First-principles data

optB88-vdW gives the (101) surface of CaSc4Ni5 (P4/mmm) (12.4 Å film) (remark: doubtful: it includes the strain energy of another functional's geometry) a γ_surf of 1.94 J m⁻².